{"compound": "diamond (C)", "system": "Vac(C)–Vac(C) complex, Q = 0, S = 1, ~C2", "method": "PBEsol on HSE06 geometries", "remark": "such values missed their lab check; the ground state is unsure; may be spin-contaminated; not corrected for spin contamination; values under 150 MHz may be the supercell's", "axial ZFS D_SS from the spin-spin interaction alone [MHz]": 682, "absolute value of the rhombic ZFS parameter E (spin-spin part) [MHz]": 83}
{"compound": "cubic GaP", "system": "Vac(Ga), defect charge 0, electron spin 3/2, local symmetry close to T_d", "method": "HSE06", "remark": "such values missed their lab check; not corrected for spin contamination; values under 150 MHz may be the supercell's", "axial ZFS D_SS from the spin-spin interaction alone [MHz]": 0.00, "absolute value of the rhombic ZFS parameter E (spin-spin part) [MHz]": 0.00}
{"compound": "InGaZnO4", "space_group": "P2/m", "system": "N on O's site next to a vacancy of In, Ga and Zn ordered in rows, charge 0, spin 1, on the In site with 6 O at a mean 2.19 Å and the O site with 1 Ga and 3 In at a mean 2.15 Å, about C1 symmetry", "method": "DD-PBE0 on HSE06 geometries", "remark": "such values missed their lab check; not corrected for spin contamination; values under 150 MHz may be the supercell's", "axial ZFS D_SS from the spin-spin interaction alone [MHz]": 34114, "absolute value of the rhombic ZFS parameter E (spin-spin part) [MHz]": 111}
{"compound": "zinc-blende SiC", "system": "Vac(Si)–Vac(C) complex, S = 3/2 defect in 3C, Q = +1, ~C_3v", "method": "PBEsol on HSE06 geometries", "remark": "such values missed their lab check; a state with opposed spins is lower; not HSE06's ground state; not corrected for spin contamination", "axial ZFS D_SS from the spin-spin interaction alone [MHz]": 1214, "absolute value of the rhombic ZFS parameter E (spin-spin part) [MHz]": 0.00}
{"compound": "hafnon (HfSiO₄)", "system": "Vac(Si), Q = 0, S = 1, ~C1", "method": "PBEsol on HSE06 geometries", "remark": "such values missed their lab check; a lower, rearranged state exists; the state is in doubt; not corrected for spin contamination", "axial ZFS D_SS from the spin-spin interaction alone [MHz]": 42793, "absolute value of the rhombic ZFS parameter E (spin-spin part) [MHz]": 182}
{"compound": "diamond cubic Si", "system": "Fᵢ–Vac(Si) complex, defect charge -1, total spin 1, approximate point group C3v", "method": "r2SCAN on HSE06 geometries", "remark": "such values missed their lab check; not corrected for spin contamination", "axial ZFS D_SS from the spin-spin interaction alone [MHz]": 656, "absolute value of the rhombic ZFS parameter E (spin-spin part) [MHz]": 0.00}
{"compound": "Si₂N₂O", "space_group": "No. 36", "system": "N(O), q = +1, S = 1, approx. Cs point group", "method": "PBEsol on HSE06 geometries", "remark": "such values missed their lab check; HSE06, which gave the structure, may spread the hole too far; not corrected for spin contamination", "axial ZFS D_SS from the spin-spin interaction alone [MHz]": 23664, "absolute value of the rhombic ZFS parameter E (spin-spin part) [MHz]": 214}